GaHf2Ge(012) (P2_1/m)
functional: r2SCAN
work function: 4.40 eV

Cu4Hf3Si4(110) (Immm)
functional: r2SCAN
work function: 4.70 eV

AlPt2Th(10-12) (P6_3/mmc)
functional: r2SCAN
work function: 3.93 eV

Fe2ZrSi2(103) (I4/mmm)
functional: r2SCAN
work function: 4.26 eV

CdKGe(10-1) (P2_1/c)
functional: r2SCAN
work function: 2.89 eV

Ni2LaSi2(105) (I4/mmm), without spin polarization
functional: r2SCAN
work function: 3.46 eV

PtNb2Zr2(105) (I4/mmm)
functional: r²SCAN+rVV10
work function: 4.35 eV

LaSnBi (Cmcm), (150) surface
functional: r²SCAN+rVV10
work function: 3.87 eV

In3Te2 (R-3m), (01-15) surface
functional: RPBE
work function: 4.31 eV

Pt4Ba3Sb4(011) (Immm)
functional: r²SCAN+rVV10
work function: 2.55 eV

LiSnTe2 (R-3m), (0001) surface
functional: r²SCAN+rVV10
work function: 3.70 eV

Ir3Fe4(311) (C2/m)
functional: r2SCAN
work function: 5.05 eV

PdLaSb(10-12) (P6_3/mmc)
functional: r2SCAN
work function: 3.23 eV

Al12Th(310) (I4/mmm)
functional: r2SCAN
work function: 4.12 eV

Pd5TcSc6(100) (Cmmm)
functional: PBEsol
work function: 3.87 eV

Ru3Co(10-10) (P6_3/mmc)
functional: r2SCAN
work function: 4.85 eV

Zr3HfC2(0001) (P-3m1)
functional: r2SCAN
work function: 3.85 eV

BaIrIn2 (Cmcm), (001) surface
functional: r2SCAN
work function: 3.62 eV

Nb3Ta2B6(101) (Cmmm)
functional: r2SCAN
work function: 4.21 eV

rutile-type RuO2(101)
functional: r2SCAN
work function: 5.31 eV
observed: RuO2 (P42/mnm): work function 5 eV (approximate, electrode)

Au2PdTi(021) (Pmmn)
functional: r2SCAN
work function: 4.74 eV

LaPt2Si2 (P4/nmm), (100) surface
functional: r²SCAN+rVV10
work function: 4.05 eV

Ba2ZrO3 (Immm), (001) surface
functional: r²SCAN+rVV10
work function: 2.10 eV

Hg2Pd3K(20-21) (P6/mmm)
functional: r2SCAN
work function: 3.75 eV